Simulation summary

DFT (r2SCAN) predicts that V$_4$Cr$_3$Ru$_2$ (P$\bar{3}$m1, #164) has a plasma frequency of 2.90 eV, a rms Fermi velocity of 3.65 ×10⁵ m/s, a resistivity times mean free path of 23.9 ×10⁻¹⁶ Ω m², a lowest plasma frequency of 2.48 eV, a highest plasma frequency of 3.09 eV and a resistivity times mean free path along best axis of 21.1 ×10⁻¹⁶ Ω m².
DFT (r2SCAN) gives K2Hg2IrO6 (C2/m) a magnetic moment of 0.0 μB/atom.
DFT (r2SCAN) gives BaPtGeSi$_2$ (I4mm, #107) a mean interband ε2 from 800 to 2500 nm of 35.
r2SCAN+rVV10 predicts that C$_{15}$H$_{17}$NO$_2$ (P$\bar{1}$, #2) has a hole mass (at 4° from [110]) of 3.8 m_e and a hole mass (at 4° from [1−10]) of 48 m_e.